Computed values

crystal	space group	case	method	remark	result
Zr3TiO8	Pm	-	HSE06	-	median energy of the optical transitions 9.641 eV
Y2LuScO6	P21/c	(010) slab, 5.5-Å-thick slab	r2SCAN	-	surface energy 1.49 J/m²
ZnAlAsSe	R3m	-	r2SCAN	-	volume 22.8 Å³ per atom
TaNbRu	Fmm2	-	MACE-MPA-0 (machine-learned potential)	-	volume 16.6 Å³ per atom
Ta4GaAlC2	P-6m2	phosphorus atom occupying a carbon lattice site, site fraction 1/8	SOGGA	doubtful: it includes the strain energy of another functional's geometry	substitution energy 2.30 eV
germanium	P42/mnm	neutral vacancy (site 1 of 2), calculated in a cell of 48 atoms	PBEsol	doubtful	net spin moment of the cell 0.176 μB; largest spin moment on one atom 0.010 μB
V3W2Mo3	Immm	(100) slab, 4.6-Å-thick slab	r2SCAN	-	work function 4.13 eV
AlIn3Ga4P6Sb2	Pm	-	r2SCAN-L	doubtful: it includes the strain energy of another functional's geometry	energy of mixing from In2Ga2P3Sb and Al2Ga2P3Sb in the R3m structure 1.945 meV/atom
In4GaAs3Sb2	Cm	(010) surface, 8.7 Å film	SOGGA	doubtful: it includes the strain energy of another functional's geometry	surface energy 0.48 J/m²
bismuth telluride	-	bromine atom occupying a tellurium lattice site (site 2 of 3) in a sheet, site fraction 1/18	PBEsol	doubtful	work function 4.14 eV
Co6Al5Ga3	Pm	-	MACE-MPA-0 (machine-learned potential)	-	volume 13.0 Å³ per atom
IrCo6Pt	Pmmm	neutral Co vacancy (site 3 of 3), 32-atom cell, from the pure elements	PET-OMat-S (machine-learned potential)	-	formation energy 1.83 eV
La2PdPtGe2N2	P-4m2	-	TM	doubtful: it includes the strain energy of another functional's geometry	energy of mixing from LaPdGeN and LaPtGeN in the P4/nmm structure -3.642 meV/atom
PtAgGa2	Pmc21	-	optPBE-vdW	-	formation energy -0.32 eV per atom
Cs3RbCd4O2Se4	P1	-	HSE06	-	formation energy -1.09 eV per atom
KAg3ZrSeS3	R3m	-	MACE-MPA-0+D3(BJ) (machine-learned potential)	-	bulk modulus 31 GPa